We ran B3LYP-D4/C-PCM with no outer waters on Ag(C₃H₂O₄)₂³⁻ (aq) (linear, singlet, ligand bound by 2 carboxyl O; ligand, in any protonation state: malonate) and found that its highest normal-mode frequency (harmonic) is 3126 cm^-1.
We ran rev-vdW-DF2 on the sublimation 1/2 Ce2(OtBu)8(s) → CeC16H36O4(g) (molecular crystal, space group P21/c, 2 formula units per primitive cell) (remark: this method missed its lab check on differences between like compounds) and found that its vibrational zero-point energy of the vapour relative to the solid is -5.4 kJ mol⁻¹.
We ran r2SCAN+rVV10 on the reaction Fe(OCH3)3* + 3 H* (on O) → Fe vacancy holding 3 H + Fe(OCH3)3(g) at a top Fe atom (originally bonded to 5 O) on bare α-Fe2O3(01-12) (1.35 nm² cell) (remark: not checked against measurements) and found that its E_des(etch product) is 3.93 eV.
When diffusion of interstitial platinum in theta-alumina (path: the lowest for long-range travel along one line, charge 0) is calculated with GGA-PBEsol (remark: not checked against measurements), the migration energy ΔE_m is 0.96 eV, the migration volume ΔV_m = ∂E_m/∂P is 2.0 Å3, the dE_m/dε for in-plane biaxial strain, (001) plane (ε > 0 in tension) is -34 meV/% and the strain sensitivity of the diffusion (migration) barrier, ∂E_m/∂ε, uniaxial stress along [100], tension positive is -15 meV/%.
When (111) cleavage through a layer of interstitial H in iridium (Ir) (space group Fm-3m) (5.21 H atoms/nm² (1 per 3 primitive surface cells), charge-neutral supercell, cleaved between atomic layers 2.22 Å apart) is calculated with r²SCAN (remark: not checked against measurements), the change in rigid work of separation per H atom relative to the pure crystal is -1.42 eV, the maximum traction under rigid separation is 34.3 GPa and the relative change in cohesive strength (peak traction) vs. the pure crystal is -20.0 %.
We ran harmonic transition-state theory on RPBE//rev-vdW-DF2 on the reaction SiHCl3* → SiCl3* + H* on Si-terminated C54-TiSi2(111) precovered with 3.9 (Cp) per nm² (1.82 nm² of surface per periodic cell) (remark: the layer has a lower arrangement that the search missed; DFT didn't follow the whole path; the saddle is mainly another motion than the bond's breaking; may be too fast, as any rise to the separated fragments isn't counted) and found that its log10(reaction probability per collision from the gas) at 300 °C, site blocking by the layer ignored is -26.2.
When the reaction O-Ti(OMe)3* + H2O → O-Ti(OH)(OMe)2* + MeOH (co-reactant's ligand exchange; following O-H* + Ti(OMe)4 → O-Ti(OMe)3* + MeOH; the grafted Ti is bonded to one O and one OH of the surface) on α-cristobalite SiO₂(101) surface with 4.9 single silanol groups/nm² (calculated in a cell of 1.63 square nanometers) is calculated with HSE06-D3(BJ)//r2SCAN+rVV10 with a CCSD(T) cluster correction (remark: not checked against measurements), the initial-state adsorption energy ΔE_ads (negative if energetically favourable) is -0.74 eV, the ΔE_rxn (separated reactants → separated products) is 0.18 eV, the reaction energy ΔE from non-interacting reactants to adsorbed products, desorption not included is -0.59 eV and the energy cost of releasing the product molecule from the surface into the gas phase is 0.77 eV.
We ran r2SCAN+rVV10//rev-vdW-DF2 on the cleavage of AlH(CH₃)I* into Al(CH₃)I* and H* on Al/Cu-terminated η2-CuAl(001) (setting with b shortest and a longest) (remark: the same calculation in rev-vdW-DF2 missed its lab check; no saddle was found on the path) and found that its peak energy of the proposed reaction pathway with respect to the adsorbed reactant is 0.72 eV and its maximum energy along the proposed reaction path, relative to the gas-phase reactant is -1.63 eV.
When a Zn atom (bonded to 5 O; 3.94 Å from the defect) at an O vacancy with one H 4.4 Å away (charge -1; as H on metal; the missing O was bonded to 2 In and 2 Zn; the metals nearest to the vacant site are In at 1.8 Å, In at 2.0 Å, Zn at 2.2 Å, Zn at 3.2 Å and In at 3.5 Å) in amorphous In-Zn-O with In:Zn = 2:1 is calculated with HSE06 on r2SCAN geometries (remark: such values missed their lab check; a learned potential made the glass; the structure isn't a minimum in HSE06; it may ionize in a larger cell; metals trap two of the electrons, and in HSE06 such forms are almost never as stable as charge +1), the zinc-67 quadrupolar coupling C_Q is -20.6 MHz.
We ran r2SCAN ΔSCF on HSE06 geometries on a Hf atom (bonded to 6 O at 1.94 to 2.70 Å; 2.3 Å from the defect's centre; 1.4 Å into the amorphous HfO2 from the SiO2/HfO2 interface nearest the channel's upper face) at an O vacancy (charge +2; 0.6 Å into the amorphous SiO2 from the SiO2/HfO2 interface nearest the channel's upper face) in a stack of HfO₂/SiO₂/(110) Si heterostructure (remark: atoms' shifts narrowly missed their lab check; one small model of the interface; includes a wider rearrangement of the stack; without the defect, a final state kept from drawing electrons into an empty level; a final state kept from drawing electrons into an empty level; the frozen core made Hf's shifts 21% too large in test molecules) and found that its E_B(Hf 4f, with defect) − E_B(Hf 4f, same atom without defect) is 0.63 eV.
When gaseous Si(iBu)Cl3 (name: trichloro(isobutyl)silane) is calculated with binary-encounter-Bethe (BEB) theory on G0W0 levels//ωB97X-D3(BJ) (remark: this method missed its lab check), the maximum total EI cross section is 24.3 Å².
We ran dielectric-dependent range-separated hybrid r2SCAN on Si-for-Se substitution in a freestanding 1T-phase SnSe₂ monolayer (remark: a charge is only barely stable) and found that its most positive stable charge state is 2 e and its most negative thermodynamically stable charge is -1 e.
When a Ga atom (neighbours O at 1.80, 1.82 and 1.86 Å; nearest metal Ga at 2.59 Å; 2.47 Å from the defect) at an O vacancy holding one H (charge 0; as H on metal; the missing O was bonded to 3 Ga; nearest metals Ga at 1.8 Å, Ga at 1.9 Å, Ga at 2.5 Å, Ga at 3.0 Å and Zn at 3.0 Å) in amorphous Ga-Zn-O with Ga:Zn = 5:1 is calculated with r²SCAN (remark: not checked against measurements; a learned potential made the glass; this method's Ga and In couplings were 30 to 70% too small in two measured radicals; the isotropic part lacks core polarization; this form is never the stable one in HSE06), the Ga-69 isotropic HFCC is 402 MHz, the smallest-magnitude principal value of the ⁶⁹Ga hyperfine tensor is 352 MHz, the principal ⁶⁹Ga HFCC (middle in magnitude) is 358 MHz and the largest-magnitude principal component of the gallium-69 hyperfine interaction is 496 MHz.
We ran ωB97X-D3(BJ) on the gas-phase reaction Mo(cyclo[CH2CHCHCHCHCHCH])(CO)2 + Si(OH)(CH3)(OSiH3)2 → MoH(cyclo[CH2CHCHCHCHCHCH])(OSi(CH3)(OSiH3)2)(CO)2 (second reactant: a molecular model of a silanol beside a methyl; surface modeled: a low-k organosilicate) (remark: the path may end in a higher isomer of the product) and found that its product H-O distance for the bond that was broken is 3.57 Å and its Mayer bond order between the formerly bonded H and O atoms in the product is 0.00.
When a shorted capacitor of tetragonal (P4mm) BaTiO3 (001) on SrO-ended SrRuO3(001) and under Ir(001) (17 cation planes thick, ending in TiO2, cubic perovskite SrRuO3 and fcc Ir strained to fit the film, abrupt single-domain model, polarized away from the top interface) is calculated with r2SCAN+rVV10 (remark: not checked against measurements; a band edge is near the Fermi level in r2SCAN+rVV10, so carriers may spill into the film), the out-of-plane polarization of the mid-film structure, evaluated at zero field is 31.5 μC/cm2.
When the aqueous equilibrium [Hf(OH)4(H2O)2] + C4H7NO4 ⇌ [Hf(C4H5NO4)(OH)2(H2O)3] + H2O (ligand, in any protonation state: iminodiacetate) is calculated with LC-ωPBE-D3(BJ)/SMD//B3LYP-D4 with no outer waters (remark: not checked against measurements, and ωB97M-V/SMD's mean absolute error on binding constants is 9.3 log units), the base-10 logarithm of the equilibrium constant at 25 °C is 10.9.
We ran harmonic transition-state theory on RPBE//rev-vdW-DF2 on the surface reaction SiH₂I₂* → SiH₂I* + I* on silicon-terminated CoSi₂(111) precovered with 3.4 acac/nm² (1.49 nm² cell, acac: acetylacetonate) (remark: the layer has a lower arrangement that the search missed; the surface itself rearranges; counts from the reactant's rearranged layer; the top may be too high, as its layer is in a higher form than the reactant's; the barrier may be too low, as DFT didn't follow the whole path; a lower path may have been missed) and found that its log10(reaction probability per collision from the gas) at 300 °C, site blocking by the layer ignored is -30.3.
When an orthorhombic (Pca2_1) Hf₀.₅Zr₀.₅O₂(001) ferroelectric capacitor with Mo(110) electrodes at zero bias (8 cation planes thick, ordered alloy, bcc Mo strained to fit the film, abrupt single-domain model, polarization counted from cubic fluorite, with 1/2 O added for each outermost cation at its top interface, at the top electrode) is calculated with PBEsol on r2SCAN+rVV10 geometries (remark: the same calculation in r2SCAN+rVV10 missed its lab check; includes any change in the interface's bonding), the ΔΦ_B for electrons (P away from electrode − P toward electrode) is -0.19 eV.
When an O atom (bonded to 1 In and 2 Zn; to 1 In and 3 Zn without the defect; 2.19 Å from the defect) at an O vacancy (charge 0; the missing O was bonded to 1 In and 3 Zn; nearest metals Zn at 1.7 Å, Zn at 1.8 Å, In at 2.2 Å, Zn at 2.7 Å and In at 3.0 Å) in amorphous In-Zn oxide (In:Zn = 1:2) is calculated with r²SCAN (remark: not checked against measurements; a learned potential made the glass; it may ionize in a larger cell; includes a lasting rearrangement of the glass; with the core hole its sign may differ), the initial-state O 1s core-level shift (CLS) from the mean O binding energy in the defect-free film is -0.15 eV and the initial-state O 1s core-level binding energy shift relative to the same atom in the defect-free structure is -0.02 eV.
When gaseous W(NH3) (name: amminetungsten) is calculated with binary-encounter-Bethe (BEB) theory on G0W0 levels//ωB97X-D3(BJ) (remark: not checked against measurements), the electron-impact ionization rate constant (Maxwellian EEDF, T_e = 2 eV) is 4.9e-15 m³/s, the electron-impact ionization rate constant (Maxwellian EEDF, T_e = 3 eV) is 1.8e-14 m³/s, the electron-impact ionization rate constant (Maxwellian EEDF, T_e = 5 eV) is 5.7e-14 m³/s and the electron-impact ionization rate constant (Maxwellian EEDF, T_e = 10 eV) is 1.6e-13 m³/s.
When a Cl atom (bonded to Hf, and to Mo of the surface) of intact adsorbed HfCp2Cl2 on 0.5 ML O(3-fold hollow)/Mo(110)-(2×1) (coverage 0.89 × 10¹⁴ cm⁻²) is calculated with r2SCAN+rVV10, the Cl-Hf bond distance is 2.64 Å, the r(Cl_ads–Mo_surf) is 2.62 Å and the height above the topmost non-hydrogen atom of the adsorbate-free surface is 1.5 Å.
We ran harmonic transition-state theory on optB88-vdW//rev-vdW-DF2 on the reaction Al(acac)(CH3)2* → Al(CH3)2* + acac* on Ni(111) (acac: acetylacetonate) (remark: the same calculation in rev-vdW-DF2 missed its lab check on barriers; DFT didn't follow the whole path) and found that its log10 k_b (s⁻¹ per site, unit coverages) at 300 °C is 12.2 and its log10 of the reactive sticking coefficient at 300 °C is -2.3.
We ran r2SCAN+rVV10 on rescaled rev-vdW-DF2 geometries on Ga-for-Ti substitution at one site 4.2 Å below the TiN(100) surface (remark: the same calculation in rev-vdW-DF2 missed its lab check on pure metals) and found that its ΔE_sub (Ga from GaH₃(g) − 3/2 H₂(g), Ti to Ti(s)) is 2.84 eV.
We ran transition-state theory with Eckart tunneling on ωB97M-V//ωB97X-D3(BJ) on the ligand redistribution HfF₄(g) + SiCl(CH₃)₃(g) → HfClF₃(g) + SiF(CH₃)₃(g) (remark: not checked against measurements) and found that its high-pressure-limit log₁₀(reaction efficiency per collision) at 100 °C is -8.8, its high-pressure-limit log₁₀(reaction efficiency per collision) at 200 °C is -8.0, its high-pressure-limit log₁₀(reaction efficiency per collision) at 300 °C is -7.5 and its high-pressure-limit log₁₀(reaction efficiency per collision) at 400 °C is -7.1.